Computed values

HSE06+D3(BJ) predicts that a 2D form of ordered In0.75Ga0.25Se (space group Cm, #8) (2L) (remark: doubtful) has an ionisation energy of 5.98 eV.